First-principles data

Q: What does r2SCAN give for a (110)-oriented surface of GaNd3O6 (#36) (remark: 4f levels left out)?
A: The ionization potential (IP) is 5.15 eV.